Computed values

compound	space group	case	method	remark	result
a-SiO2 with 2.1 OSiMe3 nm⁻² and 2.1 OH nm⁻²	-	recoil ejection of Si(OH)2 from the surface, kick along the outward normal to the group Si(OH)2 as a whole, which has 2 Si-O bonds to the surface and whose Si lies 4.83 Å below the highest atom, 1.45 nm² cell at 0 K	r²SCAN molecular dynamics	not checked against measurements; may be off, as the trajectory didn't conserve energy well; a learned potential made the glass	outward E_kin of SiO(OH)2 after escape (estimate for 17.43 eV recoil) 0.31 eV
monoclinic HfO2	P21/c	S on O's site next to a vacancy of O, on the O site with 3 Hf neighbours at a mean 2.08 Å and the O site with 3 Hf neighbours at a mean 2.08 Å, net spin 0 μB at charge 0 and 1 μB at charge -1, in a metastable form at charge 0	DFT-r2SCAN	one charge is never the lowest (negative U); the host also self-traps holes; such energies were too low in their lab check	photon energy of vertical emission on hole capture at charge -1, if radiative 3.71 eV
unsupported ZnO(110) film (NaCl structure, Fm-3m, 10 cation layers)	-	2×2 cell, with 3 HF taken up on each face per 51 Å² cell	r²SCAN+rVV10	not checked against measurements	mean bond length in cation plane 1 from each surface, averaged over both sides 1.996 Å; mean bond length in cation plane 2 from each surface, averaged over both sides 2.107 Å; mean bond length in cation plane 3 from each surface, averaged over both sides 2.127 Å; mean bond length in cation plane 4 from each surface, averaged over both sides 2.128 Å; mean bond length in cation plane 5 from each surface, averaged over both sides 2.130 Å
reaction Ru(CH3)Cp(CO)2* → RuCp(CO)2* + CH3* on Ru(0001) precovered with 6.3 CH3 per nm²	-	1.59 nm² cell	optB88-vdW//rev-vdW-DF2	the same calculation in rev-vdW-DF2 missed its lab check on clean surfaces' barriers; the layer rearranges into a higher form than its reference, and a lower one may exist; the search may have missed a lower arrangement of the layer	reaction barrier measured from the adsorbed reactant 0.87 eV; coverage-induced shift of the transition-state energy from its clean-surface value, both relative to the gas phase 1.69 eV
amorphous In2O3	-	In atom (bonded to 6 O; 3.12 Å from the defect) at interstitial H (charge -1; as H on metal; nearest metals In at 1.9 Å, In at 2.7 Å, In at 2.9 Å, In at 3.1 Å and In at 3.2 Å)	LAK on r²SCAN geometries	such values missed their lab check, which had only other elements; a learned potential made the glass; usually not the lowest form at this charge	¹¹⁵In nuclear quadrupole coupling constant (C_Q) -242 MHz
NH2- and H-covered (10-10) face of GaN (one NH2 on each topmost gallium, one H on each topmost nitrogen)	-	etch step *NH + HF(g) → F (held as an anion, near the surface but with no covalent bond to it) + *NH-H (HF splitting its H-F bond), 0.99 nm² cell	RPBE//r²SCAN+rVV10	not checked against measurements; other bonds change too	E(product) − E(separated reactants) -0.73 eV
Mo/Mo(110), single adatom at a close-packed step with alternating Mo and Ni edge atoms	-	-	DFT-PBEsol	the same calculation in r2SCAN+rVV10 missed its lab check on barriers; the adatom is metastable, as it's lower once it enters or rearranges the surface; a lower route may have been missed; the added element's arrangement is assumed	hopping barrier for interlayer transport down the step, measured from the upper-edge site 1.232 eV
nickel disilicide	Fm-3m, cubic	Mn dopant on a Si site (Mn_Si)	optB86b-vdW on r²SCAN geometries	not checked against measurements	solution energy of Mn relative to bulk Mn and bulk Si -0.04 eV